MS-B86bl predicts that Ti3MoCu2 (space group P4/mmm) has a density of states within about 0.4 eV of the Fermi level of 1.083 states/eV per atom.